Calculated properties

Compound, Space group, Functional, Remark, Result
Na3AlAsP, C2/m, PET-OMAD-S+D3(BJ) (machine-learned potential), doubtful: it relaxed to a cell whose proportions differ from the given one's by over 8%, isotropic shear modulus μ (Hill approximation) 16.46 GPa; Young's modulus (Voigt–Reuss–Hill average) 41.27 GPa; highest Γ-point phonon frequency of the simulation cell 397.4 cm-1; alloy formation enthalpy from the Ibam parent compounds Na3AlAs2 and Na3AlP2 0.693 meV per atom; VRH Poisson's ratio 0.254; aggregate compressional wave velocity VP 4.341 km/s
Hg3S2Se, "P6_3mc, #186", GGA-PBEsol, -, isotropic shear modulus μ (Hill approximation) 14.85 GPa; Young's modulus (Voigt–Reuss–Hill average) 40.95 GPa; c11 77.24 GPa; c12 49.59 GPa; c13 41.03 GPa; c33 89.63 GPa
MgCd3Hg2Te6, "P3m1, #156", GGA-PBEsol, -, isotropic shear modulus μ (Hill approximation) 13.10 GPa; Young's modulus (Voigt–Reuss–Hill average) 35.46 GPa; c11 59.56 GPa; c12 34.05 GPa; c13 26.94 GPa; c33 68.19 GPa
MgAl2GeN4, "I-42m, #121", PET-OMAD-S (machine-learned potential), -, isotropic shear modulus μ (Hill approximation) 94.36 GPa; Young's modulus (Voigt–Reuss–Hill average) 240.0 GPa; c11 258.6 GPa; c12 124.1 GPa; c13 145.8 GPa; c33 229.6 GPa
HfTaNbIr, "F-43m, #216", PET-OMAD-S (machine-learned potential), -, isotropic shear modulus μ (Hill approximation) 80.67 GPa; Young's modulus (Voigt–Reuss–Hill average) 213.0 GPa; c11 323.0 GPa; c12 134.2 GPa; c44 72.64 GPa; VRH Poisson's ratio 0.320
Li3ClIBr, Cc, GGA-PBEsol, -, isotropic shear modulus μ (Hill approximation) 6.34 GPa; Young's modulus (Voigt–Reuss–Hill average) 17.23 GPa; highest Γ-point phonon frequency of the simulation cell 367.6 cm-1; alloy formation enthalpy from the Imm2 parent compounds Li3ClI2 and Li3ClBr2 2.491 meV per atom; VRH Poisson's ratio 0.359; aggregate compressional wave velocity VP 3.153 km/s
La2BiSb2, "Immm, #71", MACE-MPA-0 (machine-learned potential), -, isotropic shear modulus μ (Hill approximation) 24.45 GPa; Young's modulus (Voigt–Reuss–Hill average) 62.57 GPa; VRH Poisson's ratio 0.280; aggregate compressional wave velocity VP 3.268 km/s; aggregate shear-wave velocity VS 1.808 km/s; Debye temperature from elastic constants 188.1 K
CsCdP, "P4/nmm, #129", PET-MAD-S 1.6 (machine-learned potential), -, isotropic shear modulus μ (Hill approximation) 16.36 GPa; Young's modulus (Voigt–Reuss–Hill average) 39.84 GPa; c11 55.28 GPa; c12 9.82 GPa; c13 14.91 GPa; c33 29.06 GPa
La2NiZn, Fm-3m, PET-OMat-S (machine-learned potential), -, isotropic shear modulus μ (Hill approximation) 12.06 GPa; Young's modulus (Voigt–Reuss–Hill average) 33.71 GPa; c11 79.95 GPa; c12 41.91 GPa; c44 8.82 GPa; VRH Poisson's ratio 0.397
Zn6S2SeTe3, P3m1, GGA-PBEsol, -, isotropic shear modulus μ (Hill approximation) 26.94 GPa; Young's modulus (Voigt–Reuss–Hill average) 70.10 GPa; c11 99.69 GPa; c12 39.04 GPa; c13 34.81 GPa
Pd2In, R3m, PET-OMAD-S (machine-learned potential), -, isotropic shear modulus μ (Hill approximation) 36.65 GPa; Young's modulus (Voigt–Reuss–Hill average) 100.5 GPa; c11 142.7 GPa; c12 100.2 GPa; c13 119.1 GPa; c33 268.6 GPa
SbScO3, R3m, r²SCAN, -, isotropic shear modulus μ (Hill approximation) 36.53 GPa; Young's modulus (Voigt–Reuss–Hill average) 96.29 GPa; highest Γ-point phonon frequency of the simulation cell 735.2 cm-1; VRH Poisson's ratio 0.318; aggregate compressional wave velocity VP 5.339 km/s; aggregate shear-wave velocity VS 2.759 km/s